Calculated properties

compound, space group, method, result, experiment
tetragonal Pd2SBr2, "I41/amd, tetragonal", rev-vdW-DF2, formation energy -0.30 eV per atom, -
triclinic NaCaIBr2, "P-1, triclinic", r2SCAN+rVV10, density-of-states mass of the electrons 0.37 mₑ; electron mass in the lightest direction 0.36 mₑ; electron mass in the heaviest direction 0.41 mₑ; electrons' distance to the next band at their edge 0.71 eV; density-of-states mass of the holes 3.57 mₑ; hole mass in the lightest direction 0.91 mₑ, -
tetragonal Li2SiN2, "I-42d, tetragonal", DFT (r2SCAN), density 2.53 g/cm³; cohesive energy 4.60 eV/atom, -
tetragonal lithium thallium selenide LiTlSe, "P4/nmm, tetragonal", r2SCAN+rVV10, net magnetic moment 0.00 μB per atom, -
tetragonal MgGeN2, "I-42d, tetragonal", "a calculation of effective masses (r2SCAN on HSE06's structure, without spin-orbit coupling)", "hole mass in the lightest direction 0.88 mₑ; hole mass in the heaviest direction 1.39 mₑ; holes' distance to the next band at their edge 0.16 eV; electrons' least distance to the next band, among the states near their edge 0.67 eV; holes' least distance to the next band, among the states near their edge 0.08 eV", -
AlB2-type ThAl2, -, DFT (r2SCAN), resistivity at 300 K of a square wire 8 nm wide in r2SCAN 72.0 μΩ cm, -
rhombohedral calcium magnesium selenide Ca5MgSe, "R3m, rhombohedral", DFT (r2SCAN), net magnetic moment 0.07 μB per atom, -
tetragonal strontium yttrium sulfide SrYS2, "P4/nmm, tetragonal", DFT-PBE, "spin polarisation of the current, negative for the minority spin 0.0 %", -
demicheleite-(Cl) (BiSCl), -, r2SCAN+rVV10, static dielectric constant 35.7, -
Rh2O3, R-3c, GW (G₀W₀@r2SCAN), theoretical band gap 1.61 eV, band gap = 1.4 eV (I)
K2SnBr6, P21/c, r2SCAN+rVV10, "lowest optical vibration at Γ 34 cm⁻¹; highest vibration at Γ, with the longitudinal shift 234 cm⁻¹", -
orthorhombic scandium zirconium palladium nitride ScZrPdN, "Cmcm, orthorhombic", DFT (r2SCAN), "spin polarisation of the current, negative for the minority spin 0.0 %; lowest plasma frequency of any direction 2.16 eV; highest plasma frequency of any direction 3.93 eV; resistivity times mean free path 19.8 10⁻¹⁶ Ω m²; resistivity times mean free path, along the best axis 12.3 10⁻¹⁶ Ω m²; resistivity times mean free path, along the worst axis 32.9 10⁻¹⁶ Ω m²", -
rhombohedral CsGeF3, "R3m, rhombohedral", DFT (r2SCAN), density 4.09 g/cm³; cohesive energy 4.06 eV/atom, -
hexagonal Sr2Pd2SiP, "P-6m2, hexagonal", DFT (r2SCAN), formation energy -0.91 eV per atom, -
monoclinic MgC4O4, "C2/m, monoclinic", DFT (r2SCAN), density 2.31 g/cm³; cohesive energy 5.91 eV/atom, -
monoclinic K2CN2, "P21, monoclinic", DFT (r2SCAN), volume 19.3 Å³ per atom, -